DFT results

compound, symmetry, case, functional, remark, ΔEf [eV]
monoclinic Hf4SSe3Te4, Pm, "neutral selenium-on-tellurium antisite (Se_Te) (site 2 of 4), 24-atom simulation cell, with respect to the elemental phases", HSE06+D3(BJ), doubtful: it includes the strain energy of another functional's geometry, -0.8
Y3GaSi3, Imm2, "neutral Si vacancy (7-fold site), 35-atom cell, from the pure elements", PBEsol, -, 2.4
Cd5ZnSTe5, Pmm2, "neutral Cd interstitial, 24-atom cell, from the pure elements", r2SCAN+rVV10, doubtful: it includes the strain energy of another functional's geometry, 1.9
tetragonal YAgS2, P-42_1m, "neutral yttrium vacancy defect (Vac_Y), 32-atom simulation cell, with respect to the elemental phases", PBEsol, doubtful, 8.0
tetragonal ordered Ga0.75Al0.25N, I-42m, "neutral aluminum-on-gallium antisite (Al_Ga) (site 1 of 2), 32-atom simulation cell, with respect to the elemental phases", HSE06, doubtful: it includes the strain energy of another functional's geometry, -1.9
rhombohedral ordered GaP0.75As0.25, R3m, "neutral gallium vacancy defect (Vac_Ga) (site 5 of 8), 48-atom simulation cell, with respect to the elemental phases", r2SCAN+rVV10, -, 4.8
portlandite (CaH2O2), -, "neutral calcium self-interstitial (Ca_i), 45-atom simulation cell, with respect to the elemental phases", r2SCAN, doubtful: it includes the strain energy of another functional's geometry, 2.3
orthorhombic InAlPAs, I2_12_12_1, "neutral phosphorus vacancy defect (Vac_P), 32-atom simulation cell, with respect to the elemental phases", SevenNet-l3i5 (machine-learned potential), -, 2.8